Compound	Symmetry	System	observed	Theory	Remark	Result
wurtzite MgSe	P6_3mc, No. 186	S substitutional on Se, substitution level 1/18	undoped MgSe (zinc blende, F-43m): band gap = 4.05 eV (300 K)	HSE06@PBE	-	theoretical width of the largest electronic gap close to E_F 3.669 eV; theoretical electronic gap between occupied and empty levels 3.669 eV
Sr2CuCrO3S	P4/nmm, No. 129	Ni substitutional on Cu, dopant: Ni, 25%	-	DFT-HSE06	doubtful: the run may have ended in a false, metastable or unconverged electronic or spin state	theoretical width of the largest electronic gap close to E_F 1.102 eV; theoretical electronic gap between occupied and empty levels 0.000 eV
MgCd2STe2	P3m1	V substituting for Cd (next to 3 S and 1 Te), 1 in 8	-	DFT-HSE06	doubtful: the cell's symmetry or starting geometry may have kept it from a lower structure	theoretical width of the largest electronic gap close to E_F 1.042 eV; theoretical electronic gap between occupied and empty levels 0.000 eV
γ-H4NI	-	-	-	DD-r²SCANH	-	theoretical width of the largest electronic gap close to E_F 6.042 eV; theoretical electronic gap between occupied and empty levels 6.042 eV
BaSi2-type BaGe2	-	La substitutional on Ba (9-fold site), substitution level 1/16	undoped BaGe2 (orthorhombic, Pnma): band gap = 1.0 eV	r²SCAN+D3(BJ)	-	theoretical width of the largest electronic gap close to E_F 0.511 eV; theoretical electronic gap between occupied and empty levels 0.000 eV
Ga3Al3P4As2	Cm, No. 8	neutral missing P atom (site 2 of 4), periodic cell with 36 atoms	-	DFT-HSE06	doubtful: a missing or small moment may come from starting with too little spin, or none	theoretical width of the largest electronic gap close to E_F 0.994 eV; theoretical electronic gap between occupied and empty levels 0.000 eV; total spin moment per cell 0.000 μ_B; highest spin magnetic moment among all atomic sites 0.000 μ_B
WAlO4	C2/m, No. 12	-	-	OFR2	-	theoretical width of the largest electronic gap close to E_F 1.224 eV; theoretical electronic gap between occupied and empty levels 1.224 eV
Nb4Rh5As5	C2	Ni substituting for Rh (7-fold site), 1 in 10	-	DFT-HSE06	-	theoretical width of the largest electronic gap close to E_F 1.438 eV; theoretical electronic gap between occupied and empty levels 0.000 eV
Cu2ZnSiS4	Pmn2_1, No. 31	Re substitutional on Si, substitution level 1/4	undoped Cu2ZnSiS4 (orthorhombic, wurtzite-derived, Pmn21): band gap = 3.25 eV	LC-ωPBE	-	theoretical width of the largest electronic gap close to E_F 6.303 eV; theoretical electronic gap between occupied and empty levels 6.303 eV; total spin moment per cell 1 μ_B; highest spin magnetic moment among all atomic sites 0.618 μ_B
CaV2O5	P2_1/m, No. 11	H substitutional on O (next to 3 V), substitution level 1/20	-	DFT-HSE06	-	theoretical width of the largest electronic gap close to E_F 1.282 eV; theoretical electronic gap between occupied and empty levels 1.061 eV; total spin moment per cell 1 μ_B; highest spin magnetic moment among all atomic sites 1.114 μ_B
GaBNP	Pmc2_1, No. 26	Al substitutional on B, substitution level 1/8	-	PBE0-1/3+SOC	-	theoretical width of the largest electronic gap close to E_F 2.700 eV; theoretical electronic gap between occupied and empty levels 2.700 eV
ZnBi2MnO6	R3, No. 146	Cd substitutional on Zn, substitution level 1/4	-	DFT-HSE06	-	theoretical width of the largest electronic gap close to E_F 2.069 eV; theoretical electronic gap between occupied and empty levels 2.069 eV; total spin moment per cell 12 μ_B; highest spin magnetic moment among all atomic sites 2.736 μ_B